With r2SCAN, we obtain for a defect pair of a substitutional C impurity at the As site and the As vacancy in zinc blende GaAs [No. 216] (charge 0, atom: As with 4 Ga at 2.41 to 2.48 Å, 4.0 Å from the defect) a ground-state Bader charge of As of -0.66 e and a defect-induced change in the Bader charge on arsenic of 0.01 e.
Calculations on an arsenic–gallium divacancy in CuAu-I ordered InGaAs2 (In and Ga in alternate (001) planes (the real alloy is mostly random), charge 0, atom: As with 1 Ga at 2.43 Å and 2 In at 2.58 to 2.59 Å, 2.2 Å from the defect) with r2SCAN yield a ground-state Bader charge of As of -0.54 e and a defect-induced change in the Bader charge on arsenic of 0.15 e.